| Compound | System | Theory | Remark | Result |
|---|---|---|---|---|
| bare Mo(110) | reaction MoCl5 → MoCl4* + Cl* at a full inhibitor layer of 2,2,6,6-tetramethyl-3,5-heptanedione (enol) (bound by Hthd → C11H19O2* + ½ H2; 1.3 per nm²), less one molecule per cell,, 1.54 nm² cell, gas at 10 Pa | transition-state theory on r²SCAN+rVV10 | not checked against measurements; an upper limit; with estimated vibrations | log10 of the reactive sticking probability at 400 °C 0.0 |
| bare Ru(0001) | reaction RuO4 → RuO3* + O* at a full inhibitor layer of isopropanol (bound by iPrOH → C3H7O* + ½ H2; 3.8 per nm²), 1.57 nm² cell, gas at 10 Pa | transition-state theory on optB88-vdW//r²SCAN+rVV10 | not checked against measurements; an upper limit; the inhibitors move aside, over an unknown barrier; with estimated vibrations | log10 of the reactive sticking probability at 250 °C 0.0 |
| clean TiN (100) facet | reaction [C4H7O]* + Ru(PhEt)(Et-chd) → [C4H7O]Ru(PhEt)* + Et-chd (Ru(PhEt)(Et-chd) = (1-ethyl-1,4-cyclohexadiene)(ethylbenzene)ruthenium) at a full inhibitor layer of butanal (bound by butanal → C4H7O* + ½ H2; 5.6 per nm²), 10 Pa gas pressure, 1.78 nm² cell | transition-state theory on rev-vdW-DF2//r²SCAN+rVV10 | not checked against measurements; from a constrained structure, not a true saddle; with estimated vibrations | log10 of the reactive sticking probability at 250 °C -52.3 |
| bare W(110) | reaction Mo(C6H6)2 → C12H11Mo* + H* (by C-H scission) at a full inhibitor layer of aniline (bound by aniline → C6H6N* + ½ H2; 2.0 per nm²), less one molecule per cell,, 1.48 nm² cell, gas at 10 Pa | transition-state theory on optB88-vdW//r²SCAN+rVV10 | not checked against measurements; a structure isn't fully relaxed; an unconfirmed saddle; with estimated vibrations | log10 of the reactive sticking probability at 250 °C 0.0 |
| amorphous SiO2 surface with an OH density of 4.1 nm⁻² | reaction [C2H3O2]* + Mo(C6H6)2 → [C2H3O2]Mo(C6H6)* + C6H6 at a full inhibitor layer of acetic acid (bound by AcOH + OH* → C2H3O2* + H2O; 3.4 per nm²), less one molecule per cell,, 10 Pa gas pressure, 1.45 nm² cell | transition-state theory on optB88-vdW//r²SCAN+rVV10 | not checked against measurements; a structure isn't fully relaxed; from a constrained structure, not a true saddle; one patch of a glass that a learned potential made; the slab has a lower form; with estimated vibrations | log10 of the reactive sticking probability at 250 °C -12.6 |